We ran HSE06 on r²SCAN geometries on an O atom (bonded to 1 In, 1 Ga and 1 Zn; 3.59 Å from the defect) at an O vacancy holding one H (charge -1; as H on metal; the missing O was bonded to 1 In, 1 Ga and 2 Zn; nearest metals Ga at 1.9 Å, Zn at 2.4 Å, Zn at 2.5 Å, In at 2.9 Å and Ga at 3.4 Å) in InGaZnO4 (amorphous, quench rate = 270 K/ps) (remark: such values missed their lab check; a learned potential made the glass; it may ionize in a larger cell; metals trap two of the electrons, and in HSE06 such forms are almost never as stable as charge +1) and found that its ¹⁷O C_Q is -4.82 MHz.